[PBE] Sc2InN3 (P-3m1), O substituting for N (next to 3 In and 3 Sc), 1 in 12: substitution energy = -2.53 eV
[LDA] Sn2S3Se (P3m1), Ge substituting for Sn (next to 3 S and 3 Se), 1 in 8 (remark: doubtful: it includes the strain energy of another functional's geometry): substitution energy = 0.64 eV
[MACE-MPA-0 (machine-learned potential)] SiCO4 (C2221), Al on the Si site, site fraction 1/4: substitution energy = 0.94 eV
[PBE] Rb2Sc2Bi2S (I4/mmm), Sb substituting for Bi, 1 in 10: substitution energy = -0.28 eV
[LDA] rutile iridium dioxide, Cl on the O site, site fraction 1/16 (remark: doubtful: it includes the strain energy of another functional's geometry): substitution energy = 3.03 eV
[r2SCAN] ordered Ge0.25Si0.75O2 (Cmmm), Al on the Si site (site 2 of 2), site fraction 1/6: substitution energy = 0.90 eV
[PBE] Cu2ZnSnS4 (I-42m), Ga substituting for Sn, 1 in 4: substitution energy = -0.73 eV
[SevenNet-0 (machine-learned potential)] Si3GeSn2 (Imm2), P on the Si site (next to 4 Sn), site fraction 1/15: substitution energy = -0.18 eV
[rev-vdW-DF2] NbWS2Te2 (P-6m2), Fe on the W site, site fraction 1/4: substitution energy = 0.33 eV
[r2SCAN] ZrGe3O8 (Immm), Hf substituting for Ge (site 2 of 2), 1 in 6 (remark: doubtful): substitution energy = -5.80 eV
[SevenNet-l3i5 (machine-learned potential)] Hf2Zr3NbN6 (P3m1), W on the Nb site, site fraction 1/4: substitution energy = 2.67 eV
[PBEsol] magnesia (MgO) (I4/mmm), P on the O site, doped at 1 in 27, biaxially strained by +0.8% in the (001) plane (remark: doubtful: it includes the strain energy of another functional's geometry): substitution energy = 9.41 eV